scalar-relativistic MP2 gives a two-atom system of uncharged Y and Zr in free space (energy: CM frame, scattering: classical, potential: repulsive part, state: lowest found) (remark: not checked against measurements; far from CCSD(T), as second order isn't enough) a MTCS at 100 eV of 4.89 Å², a MTCS at 300 eV of 3.11 Å² and a MTCS at 1000 eV of 1.66 Å².

r2SCAN+rVV10 predicts that the etch step (*Si)2(*SiH)SiH + I(g) → (*Si)2(*SiH)Si• + HI(g) (I• taking H) on silicon (100) surface in the 2×1 reconstruction with one hydrogen atom at each end of every dimer (A_cell = 1.18 nm²) (remark: its k-points omit Γ, so the gap may be too wide) has a HOMO level of the slab before the etch step (E_vac = 0) of -5.26 eV, a pre-reaction lowest unoccupied energy level of the slab with respect to vacuum of -3.56 eV, an E_HOMO − E_vac of the slab (after the step, any gaseous product desorbed) of -5.11 eV and a vacuum-referenced energy of the slab's lowest unoccupied state after reaction and desorption of any volatile product of -3.98 eV.

HISS predicts that an N vacancy near the interface of SiO2 on polar GaN surfaces (in the GaN, 1.3 Å away from interface 1 with SiO2, gallium face (0001)) (remark: one site in one model; shallow levels aren't counted; the defect moves or rebonds away from this site; includes a wider rearrangement of the stack; its rebonding leaves an atom further out short of a bond) has a charge state with minimum formation energy at the GaN VBM of 3 e and a most stable defect charge when the Fermi energy is at the bottom of the GaN conduction band of -1 e.

r2SCAN+rVV10 gives initially unmodified, bare monoclinic HfO2(-111) in which 0.8 O per square nanometre have each given way to 2 Cl (1.31 nm² slab cell) a total number of ruptured back bonds in the cell of 0.0.

rev-vdW-DF2 predicts that solid Al(C12H28NSi2)2(Me) (C12H28NSi2 has SMILES CC(C)(C)C(=C[Si](C)(C)C)[N-][Si](C)(C)C) (molecular crystal, SG P21/c, 4 f.u./primitive cell) has an average Al–N bond length of 1.928 angstrom, an average Al–C bond length of 2.139 angstrom, a shortest nonbonded H...H distance between molecules of 2.08 angstrom, a shortest intermolecular C···H distance of 2.83 angstrom and a shortest intermolecular Si···H distance of 3.41 angstrom.

DFT-PBEsol gives Hf0.25Zr0.75O2 (polar orthorhombic Pca2₁) doped with Sr on 3.12% of the cation sublattice and charge-balanced by vacancies on 1.56% of O sites (zero pressure, one Zr24Hf7SrO63 SQS) (remark: not checked against measurements) a Hill-averaged bulk modulus of 201 GPa and a polycrystalline shear modulus in the Hill approximation of 98 GPa.

LAK gives oxygen vacancy in TaN(001)/a-HfO2/TaN(001) stack with 4.8 extra O atoms per nm² (within the amorphous HfO2 layer, d = 8.1 Å from the electrode's outermost plane, interface 2, 3 Hf neighbours, 8.0×10¹³ cm^-2) (remark: one site in one model; only metastable here; includes a wider rearrangement of the stack; not checked against measurements) a formation energy at the metal gate Fermi level, chemical potential from O2 molecules of 5.68 eV, an E_scav(O), this site → pre-existing V_N in the electrode (negative = exothermic) of 4.05 eV and a ΔE for O transfer from this site to the nearest interface (negative = exothermic) of 2.79 eV.

r2SCAN+rVV10 gives the polar Pca2₁ phase of HfO2 with 6.25 cat.% Ce ((111)-oriented film at 0% biaxial strain, single Hf30Ce2O64 special quasirandom structure, lowest unconstrained polarization-switching path found for 32 formula units) (remark: not checked against measurements) a polarisation switching barrier of 55.7 meV per formula unit.

scalar-relativistic r2SCAN predicts that a two-atom system of uncharged Al and Au in free space (lowest electronic state found, unrestricted calculation) has a net number of unpaired electrons at 0.25 Å of 2, a net number of unpaired electrons at 0.3 Å of 2, a net number of unpaired electrons at 0.35 Å of 2, a net number of unpaired electrons at 0.4 Å of 2, a net number of unpaired electrons at 0.45 Å of 2 and a net number of unpaired electrons at 0.5 Å of 2.

LAK on r2SCAN geometries predicts that an O atom (bonded to 2 Ga and 1 Zn at 1.82 to 2.00 Å) in non-crystalline In–Ga–Zn oxide with [In]:[Ga]:[Zn] = 3:1:2 (sample 2, generated by quenching, no defect introduced) (remark: such values missed their lab check; a learned potential made the glass) has a ¹⁷O quadrupolar coupling constant C_Q of 5.17 MHz.

DFT-HSE06 gives Ge on Hf's site in HfZrO4 in Pc (polar orthorhombic phase, Hf and Zr in alternate (001) planes, charge -1, spin 1/2, about C1 symmetry, nucleus: O with 1 Hf at 2.09 Å, 2 Zr at 2.10 to 2.22 Å and 1 Ge at 2.39 Å, 2.39 Å from the atom with the most spin) (remark: this charge is never the stable one) a ¹⁷O A-tensor eigenvalue of smallest magnitude of -19.6 MHz, a principal component of A(¹⁷O) with the second-largest magnitude of -19.7 MHz, a ¹⁷O HFC principal value Aii (greatest in magnitude) of -38.7 MHz and a core-polarization contribution to the ¹⁷O isotropic hyperfine coupling constant of 4.72 MHz.

DFT-HSE06 gives a Na_{i} center in magnesium aluminum oxide spinel in Fd-3m, cubic (chemical potentials referenced to the elemental phases) (remark: a lower state may be missing; not checked against measurements) a defect formation energy with EF halfway between the VBM and CBM of 2.43 eV, a ground-state defect charge for EF − EV = Eg/2 of 1 e and a defect formation energy of the +1 charge state for EF at the valence band edge of -1.17 eV.

DFT-r2SCAN predicts that the recoil ejection of OH from the surface of 4H-SiC(0001), with one OH on each top Si atom (T = 0 K, supercell area 0.98 nm², outward normal recoil of the whole OH species, with its O atom 0.41 Å deeper than the topmost atom and 1 O–Si bond to the surface) (remark: not checked against measurements) has a frozen-geometry removal energy E_rem of neutral OH of 5.79 eV.

transition-state theory on optB88-vdW//r2SCAN+rVV10 predicts that pyrrole adsorbed on amorphous Al2O3 with 7.2 OH per nm² (1.11 nm² cell, gas at 10 Pa) (remark: not checked against measurements; includes a surface proton's move; one patch of a glass that a learned potential made; the slab has a lower form) has a log10 θeq of the intact molecule at 250 °C, neglecting reactions of -3.2.

DFT-r2SCAN gives a Ga atom (bonded to 5 O at 1.83 to 2.15 Å) (the higher in coupling of 2 such) in amorphous form of Ga2O3 (sample 2, generated by quenching, no defect introduced) (remark: such values missed their lab check; a learned potential made the glass; the sign means little, as η is near 1) a C_Q (e²qQ/h) of ⁷¹Ga of 12.3 MHz and an EFG tensor asymmetry of 0.92.

harmonic transition-state theory on optB88-vdW//rev-vdW-DF2 gives the reaction Ru(C6H6)(chd)* + O* → Ru(cyclo[CH2CHCHCHCHCH])(C6H6)* + OH* on Ru(10-15) (chd: 1,3-cyclohexadiene) (remark: the same calculation in rev-vdW-DF2 missed its lab check on barriers) a log10 of the forward reaction rate per site in s⁻¹ at unit coverages and 200 °C of -5.9, a log10 of the forward reaction rate per site in s⁻¹ at unit coverages and 300 °C of -2.6, a log10 of the forward reaction rate per site in s⁻¹ at unit coverages and 400 °C of -0.2 and a log10 of the reverse reaction rate per site in s⁻¹ at unit coverages and 300 °C of -17.7.